{"formula": "HfZr2MoO8", "sg": "P-4m2", "xc": "PBE", "hole effective mass (harmonic mean over directions) [m₀]": 2.054, "largest on-site spin moment [μB]": 1.713}
{"formula": "PtSn3S8", "sg": "R-3m", "xc": "GLLB-SC", "hole effective mass (harmonic mean over directions) [m₀]": 1.466}
{"formula": "GeSi2O6", "sg": "C2", "case": "+1.6% uniaxial strain along [001], other dimensions held", "xc": "LDA", "remark": "doubtful", "hole effective mass (harmonic mean over directions) [m₀]": 3.466}
{"formula": "ordered LiTa0.5Nb0.5O3", "sg": "P4/m", "case": "at 20 GPa", "xc": "MS2", "remark": "doubtful", "hole effective mass (harmonic mean over directions) [m₀]": 0.728}
{"formula": "zinc telluride (ZnTe)", "sg": "P63mc", "case": "+0.75% uniaxial strain along [11-20]", "xc": "PBE", "hole effective mass (harmonic mean over directions) [m₀]": 0.211, "strain energy E_s [meV/atom]": 0.251, "uniaxial stress σ (positive in tension) [GPa]": 0.344, "lab value": "unstrained ZnTe (F-43m): hole mass = 0.6 m_e (300 K)"}
{"formula": "ordered W0.5Mo0.5S2", "sg": "R3m", "xc": "r²SCAN+rVV10", "hole effective mass (harmonic mean over directions) [m₀]": 0.627}
{"formula": "lithium niobate (LiNbO3)", "sg": "P21/c", "xc": "PBEsol", "remark": "doubtful", "hole effective mass (harmonic mean over directions) [m₀]": 3.506}
{"formula": "hexagonal boron nitride", "case": "+1% biaxial strain in the (0001) plane", "xc": "LDA", "remark": "doubtful", "hole effective mass (harmonic mean over directions) [m₀]": 0.928}
{"formula": "HgMg5O6", "sg": "C2/m", "xc": "PBE", "remark": "doubtful", "hole effective mass (harmonic mean over directions) [m₀]": 2.515}
{"formula": "SnSi4C5", "sg": "I-4m2", "case": "+0.75% biaxial strain in the (100) plane", "xc": "GFN1-xTB (tight binding)", "hole effective mass (harmonic mean over directions) [m₀]": 0.798, "strain energy E_s [meV/atom]": 1.759, "mean in-plane stress (negative in compression) [GPa]": 3.212}
{"formula": "ordered MoS0.25Se1.75", "sg": "P3m1", "case": "-1% biaxial strain in the (0001) plane", "xc": "GFN1-xTB (tight binding)", "remark": "doubtful", "hole effective mass (harmonic mean over directions) [m₀]": 1.570}
{"formula": "Hf3SnO8", "sg": "P3m1", "case": "+1.6% biaxial strain in the (0001) plane, other dimensions held", "xc": "LDA", "hole effective mass (harmonic mean over directions) [m₀]": 1.691, "mean in-plane stress (negative in compression) [GPa]": 2.966}
{"formula": "Zn2GeSe3", "sg": "P3m1", "xc": "LDA", "hole effective mass (harmonic mean over directions) [m₀]": 0.457}
{"formula": "Al2ScGa3N6", "sg": "P31m", "case": "-0.5% biaxial strain in the (0001) plane", "xc": "SCAN", "hole effective mass (harmonic mean over directions) [m₀]": 2.194}
{"formula": "Zr2SnCaO6", "sg": "P4/mmm", "xc": "PBEsol", "remark": "doubtful", "hole effective mass (harmonic mean over directions) [m₀]": 1.536}
{"formula": "SiWO5", "sg": "Pm", "case": "+1.5% biaxial strain in the (001) plane, other dimensions held", "xc": "GLLB-SC", "remark": "doubtful", "hole effective mass (harmonic mean over directions) [m₀]": 4.902}
{"formula": "ordered GaTe0.25Se0.5S0.25", "sg": "R3m", "case": "-1.2% biaxial strain in the (0001) plane", "xc": "PBE+D3", "hole effective mass (harmonic mean over directions) [m₀]": 0.258}
{"formula": "ordered Sc0.8Al0.1In0.1N", "sg": "P4/m", "xc": "PBEsol", "hole effective mass (harmonic mean over directions) [m₀]": 0.402}
{"formula": "Al2GaBN4", "sg": "Pmm2", "case": "at 4 GPa", "xc": "rev-vdW-DF2", "hole effective mass (harmonic mean over directions) [m₀]": 1.300}
{"formula": "cubic rubidium zinc fluoride", "case": "+1% biaxial strain in the (110) plane", "xc": "PBEsol", "remark": "doubtful", "hole effective mass (harmonic mean over directions) [m₀]": 1.231}
{"formula": "BiZrBaNaO6", "sg": "P4/nmm", "xc": "PBE", "remark": "doubtful", "hole effective mass (harmonic mean over directions) [m₀]": 1.453}
{"formula": "NiTa2O6", "sg": "P-1", "case": "-1% biaxial strain in the (001) plane", "xc": "PBEsol", "remark": "doubtful", "hole effective mass (harmonic mean over directions) [m₀]": 4.348}
{"formula": "CrMoS4", "sg": "P-6m2", "xc": "PBE", "remark": "doubtful: the gap is so narrow that the bands may be inverted", "hole effective mass (harmonic mean over directions) [m₀]": 1.089}
{"formula": "ordered BiScSe1.5Te1.5", "sg": "Cm", "case": "at 1.5 GPa", "xc": "PBE+D3(BJ)", "remark": "doubtful: the gap is so narrow that the bands may be inverted", "hole effective mass (harmonic mean over directions) [m₀]": 0.248}